Within r2SCAN+rVV10, a neutral Te vacancy in monoclinic La6Ge2SbTe3 (space group C2/m) is found to have a vacancy-induced change in total magnetic moment of 0.00 μ_B. Within TASK, Cu2ZnIn2S5 (space group Cm) is found to have a calculated E_g,dir^TASK − E_g,fund^TASK of 0.00 eV. Within the study of adsorption in HSE06+D4 (starting from r2SCAN's structures), a (0001)-oriented rhombohedral PbTiS2 surface (space group R-3m) is found to have an E_ads of OH (HSE06+D4) of 0.27 eV, a HSE06+D4 adsorption energy of chlorine of -1.04 eV and a HSE06+D4 adsorption energy difference ΔE_Cl* − ΔE_OH* of -1.30 eV. A Ta-for-Si substitution in tetragonal SiS2 (space group I-42d) was studied in the study of a defect (r2SCAN, against HSE06's band edges), where its formation energy of the defect with the Fermi level at mid-gap, under growth conditions that favour it equals 1.76 eV. a (210)-oriented tetragonal Cd4MnSeS4 surface (space group I-4) was studied in HSE06, as a correction to r2SCAN+rVV10, where its IP (HSE06) equals 6.21 eV and its E_vac − E_CBM (HSE06, most stable face) equals 4.32 eV. LiBiTe2 (space group R-3m) (temperature: 300, doping: 20) was studied in scattering in proportion to the density of states in r2SCAN with spin-orbit coupling, where its thermoelectric power for 10²⁰ electrons/cm³ at 300 K assuming a relaxation time inversely proportional to the density of states equals -10 μV K⁻¹ and its Seebeck coefficient α at 300 K for 10²⁰ cm⁻³ hole doping with relaxation time τ ∝ 1/DOS equals 53 μV K⁻¹. Within r2SCAN meta-GGA, monoclinic Mo2NiP (space group P2_1/m) is found to have a K_0 of 255 GPa. dolomite CaMg(CO3)2 (space group R-3) was studied in r2SCAN+rVV10, where its shear modulus of elasticity equals 49 GPa and its Young's modulus E equals 127 GPa. Experimentally, it has a shear modulus of 45.7 GPa (dolomite, single crystal, 298 K, isotropic average) and a Young's modulus of 116.6 GPa (dolomite). orthorhombic SrYCuS3 (space group Cmcm) was studied in HSE06 hybrid DFT, where its mean atomic volume equals 21.8 Å³/atom. a (10-13)-oriented hexagonal MoNiP2 surface (space group P6_3/mmc) was studied in r2SCAN meta-GGA (remark: on (10−13), with the saddle 0.11 eV below the gas), where its r2SCAN E_act for surface dissociation of H2 (gas-phase initial state) equals 0 eV. Within r2SCAN+rVV10, orthorhombic Sr3CuAg2 (space group Cmcm) is found to have a net magnetization of 0.00 μ_B/atom. Within r2SCAN meta-GGA, a (0001)-oriented rhombohedral LaGaTe2 surface (space group R-3m) is found to have a surface energy γ of 0.14 J/m^2. Within r2SCAN+rVV10, orthorhombic NaSn2Te3 (space group Pnma) is found to have a net magnetization of 0.00 μ_B/atom. orthorhombic SrNb2O6 (space group Pnma) was studied in r2SCAN meta-GGA, where its net magnetization equals 0.00 μ_B/atom. Within r2SCAN meta-GGA, orthorhombic ScFe6Ga6 (space group Immm) is found to have a net magnetization of 1.00 μ_B/atom. Within the study of adsorption in HSE06 (starting from r2SCAN's structures), a (11-24)-oriented hexagonal KHgSb surface (space group P6_3/mmc) (remark: at this coverage) is found to have a HSE06 adsorption energy of H of 0.80 eV. LiNi3O4 (space group C2/m) was studied in r2SCAN+U+rVV10, where its K_0 equals 184 GPa. Within HSE06 hybrid DFT, trigonal GaAlN2 (space group P3m1) is found to have a calculated E_g^dir of 4.25 eV. Within PBE0, Lu12CoTa3O28 (space group C2) is found to have a mean atomic volume of 12.6 Å³/atom. Within DD-r2SCANH with spin-orbit coupling, rhombohedral In6WO12 (space group R-3) is found to have a calculated electronic band gap of 4.45 eV. Within optB86b-vdW, trigonal MoSeS (space group P-3m1) is found to have a mean atomic volume of 19.4 Å³/atom. Within r2SCAN meta-GGA, triclinic Cu21Ag19 (space group P1) is found to have a shear modulus of elasticity of 38 GPa and a Young's modulus E of 104 GPa. orthorhombic MgZn2O3 (space group Cmc2_1) was studied in the study of doping limits (r2SCAN, against HSE06's band edges), where its p-type dopability limit above the valence band edge equals 0.14 eV and its n-type dopability limit below the conduction-band minimum (CBM) equals -1.27 eV. a (001)-oriented tetragonal Tb5Pd2Bi surface (space group I4/mcm) was studied in RPBE, where its DFT (RPBE) adsorption energy for H* equals -0.71 eV.